formula	system	theory	remark	result
thermal ALD of MoSi2 on Mo/Si-terminated tetragonal MoSi2(110) from Mo(N(CH3)2)4, then SiH2I2	doses: 10 Pa for 2 s then 100 Pa for 10 s, with 5 s purges	a mean-field microkinetic model on RPBE//rev-vdW-DF2 (worse than guessing on published processes)	this model missed its lab check; growth from the precursor alone may be false; the model has no sink for the precursor's carbon, so any that stays limits growth; some by-products' volatility is assumed; saturation is unsure, as dense layers rebuild the surface; no growth of MoSi2; that may be false, as this functional puts deposition too far uphill	net Mo growth per cycle (100 °C) 0.00 atoms/nm²; net Si growth per cycle (100 °C) 0.00 atoms/nm²; net Mo growth per cycle (200 °C) 0.00 atoms/nm²; net Si growth per cycle (200 °C) 0.00 atoms/nm²; net Mo growth per cycle (300 °C) 0.00 atoms/nm²; net Si growth per cycle (300 °C) 0.00 atoms/nm²
thermal ALD of Mo5Si3 on Si-terminated Mo5Si3(110) from MoOCl4, then Si2Cl6, then H2	doses: 10 Pa for 2 s then 100 Pa for 10 s then 100 Pa for 10 s, with 5 s purges	a mean-field microkinetic model on r²SCAN+rVV10//rev-vdW-DF2 (worse than guessing on published processes)	this model missed its lab check; some by-products' volatility is assumed; saturation is unsure, as dense layers rebuild the surface; no growth of Mo5Si3, with solid SiO2 favoured; that may be false, as this functional puts deposition too far uphill	net Mo growth per cycle (100 °C) 0.00 atoms/nm²; net Si growth per cycle (100 °C) 0.00 atoms/nm²; net Mo growth per cycle (200 °C) 0.00 atoms/nm²; net Si growth per cycle (200 °C) 0.00 atoms/nm²; net Mo growth per cycle (300 °C) 0.00 atoms/nm²; net Si growth per cycle (300 °C) 0.00 atoms/nm²
thermal ALD of Mo on Mo(110) from MoCp2Cl2, then chd	doses: 10 Pa for 2 s then 100 Pa for 10 s, with 5 s purges, chd: 1,3-cyclohexadiene	a mean-field microkinetic model on rev-vdW-DF2 (worse than guessing on published processes)	this model missed its lab check; the precursor already loosens a ligand as it lands; the model has no sink for the precursor's carbon, so any that stays limits growth; no growth of Mo, with solid C favoured; that may be false, as this functional puts deposition too far uphill	net Mo growth per cycle (100 °C) 0.00 atoms/nm²; net Mo growth per cycle (200 °C) 0.00 atoms/nm²; net Mo growth per cycle (300 °C) 0.00 atoms/nm²; net Mo growth per cycle (400 °C) 0.00 atoms/nm²